Simulation summary

Mg3CdTe4 (P-43m), interstitial Ru, chemically ordered alloy by DD-RSH-CAM -> closest ruthenium–tellurium distance, charge state +3 2.70 angstrom, closest ruthenium–tellurium distance, charge state +2 2.92 angstrom, closest ruthenium–tellurium distance, charge state +1 2.83 angstrom, closest ruthenium–magnesium distance, charge state 0 2.75 angstrom, closest ruthenium–tellurium distance, charge state -1 2.69 angstrom